Computed values

* (010) MgO6V2 surface (C2/m, no. 12), t_film = 5.2 Å: DFT-PBEsol (remark: doubtful: it includes the strain energy of another functional's geometry) surface energy γ 0.41 J/m²
* ordered Hf0.5Ti0.5Si2 (Amm2, no. 38), Ga_Si defect (site 3 of 4), dopant: Ga, 5%: DFT-PBE electronic DOS in a window of about ±0.4 eV centered on the Fermi energy 0.261 states/eV per atom
* lonsdaleite (C), (10-11)-oriented surface, d_slab = 6.8 Å, hydrogen termination: PBE0@PBE calculated minimum direct band gap 4.057 eV; vs experiment: bulk C (diamond, Fd-3m): smallest direct gap = 7.4 eV (298 K)
* (110) B1 MgO surface, t_film = 6.0 Å: r²SCAN+D4 conduction band minimum below the vacuum level 2.29 eV; vs experiment: MgO (Fm-3m): electron affinity = 1 eV
* Li3As (Pm-3m), (111) surface, 4.5 Å film: MACE-MPA-0 (machine-learned potential) surface energy γ 0.47 J/m²
* GaS8W4 (F-43m, no. 216): DFT-PBE (remark: doubtful) electronic DOS in a window of about ±0.4 eV centered on the Fermi energy 0.374 states/eV per atom
* Cl3Hf2IP4Zr2, nanosheet: MACE-MPA-0+D3(BJ) (machine-learned potential) formation energy -1.03 eV per atom
* (10-10) As2Cu4Sr surface (R-3m, no. 166), t_film = 6.1 Å: DFT-r2SCAN workfunction 3.80 eV
* AsMnPt (F-43m, no. 216): DFT-PBEsol volume 17.3 Å3/atom
* (100) CaC2-type C2Lu surface, t_film = 3.5 Å: revPBE+D3(BJ) workfunction 3.59 eV
* HfMg2O6Si (R3, no. 146), Sb_Hf defect, substitution level 1/4: DFT-PBE calculated width of the largest electronic gap close to EF 2.180 eV, calculated E_gap (HOMO-LUMO) 0.198 eV
* MoP (P-6m2), (11-20) surface, 4.9 Å film: DFT-PBEsol electronic DOS in a window of about ±0.2 eV centered on the Fermi energy 0.401 states/eV per atom
* GeO2, (100) surface slab, roughly 11 Å in thickness, outermost O sites occupied by Se: DFT-PBEsol (remark: doubtful) electronic DOS in a window of about ±0.2 eV centered on the Fermi energy 0.096 states/eV per atom
* ordered SnS0.5Se0.5 (P2_1/m, no. 11): rev-vdW-DF2 avg. interlayer spacing 11.48 Å
* BiClF2 (P4/mmm): PET-MAD-S 1.6 (machine-learned potential) volume 27.7 Å3/atom
* rock salt BrNa, Te_Br defect, substitution level 1/16: DFT-PBEsol calculated width of the largest electronic gap close to EF 2.735 eV, calculated E_gap (HOMO-LUMO) 0.000 eV; vs experiment: undoped BrNa (rock-salt, Fm-3m): band gap = 7.5 eV (approximate)
* willemite-II N4Si3, neutral Vac_N defect, periodic cell with 28 atoms: rSCAN calculated width of the largest electronic gap close to EF 2.013 eV, calculated E_gap (HOMO-LUMO) 0.000 eV; vs experiment: undoped N4Si3 (amorphous): band gap = 5.0 eV (stoichiometric)
* CoNi2Si6 (Immm), (001) surface, 17.1 Å film: PET-OMat-S (machine-learned potential) surface energy γ 1.32 J/m²
* Pb2Pd3As (R-3m), neutral As vacancy, 24-atom cell: DFT-PBE mean radial shift ⟨Δr⟩ of the defect's first neighbours (negative if inward) 0.044 Å, maximum host-atom displacement 0.154 Å
* BaPbHfZrO6 (Pmmm): DFT-r2SCAN volume 14.5 Å3/atom
* MnFe2Ni3 (P2/m), (001) surface, 12.2 Å film: DFT-PBEsol workfunction 5.00 eV
* AuPb2Sn2 (Aea2, no. 41): PET-MAD-S 1.6 (machine-learned potential) (remark: without LO-TO splitting) highest Γ-point phonon frequency 129 cm⁻¹
* BaTaSbO6 (P312), (11-20) surface, 10.7 Å film: DFT-PBEsol ionisation energy 7.23 eV
* ordered CdS0.5Se0.5 (P3m1, no. 156): Stillinger-Weber (force field) bulk elastic modulus 57 GPa
* Mo2S6W (Cm, no. 8), nanosheet, 2L: MACE-MPA-0+D3(BJ) (machine-learned potential) energy of cleavage 0.53 J/m²
* BiSb3SeTe5 (Cm, no. 8): PET-OMat-S+D3(BJ) (machine-learned potential) formation energy -0.17 eV per atom
* AlPd4Zn (Pmn2_1, no. 31): DFT-PBEsol volume 14.1 Å3/atom
* FeCo (P-6m2), (11-20) surface, 8.5 Å film: DFT-PBEsol (remark: doubtful) surface energy γ 3.83 J/m²
* (001) orthorhombic FeTe2 surface, t_film = 7.7 Å: DFT-HSE06 max. atomic spin moment ms 2.365 Bohr magnetons
* MoSe4Ta, Nb_Ta defect in a sheet, dopant: Nb, 25%: revPBE (remark: doubtful) electronic DOS in a window of about ±0.4 eV centered on the Fermi energy 0.513 states/eV per atom
* C8Ta7Zr (P2/m, no. 10), N_C defect (site 1 of 4), dopant: N, 12.5%: DFT-r2SCAN unit cell dimension a 5.502 Å, b 3.168 Å, c 10.52 Å, average distance from the dopant site to its 6 nearest neighbors 2.290 Å, per-atom volume change ΔV/V0 -0.493 %
* ordered PdSe0.5S1.5 (Pc, no. 7): DFT-r2SCAN electronic DOS in a window of about ±0.4 eV centered on the Fermi energy 0.119 states/eV per atom